Calculated properties

formula & space group & case & theory & maximum first-shell bond length around antimony [Å] & volumetric change [%] \\
\hline
LaTi2SbO6 & Cm & at 8 GPa & PBEsol & 2.237 & -5.522 \\
GaBNSb & Pmm2 & at p = 3 GPa & rev-vdW-DF2 & 2.680 & -7.838 \\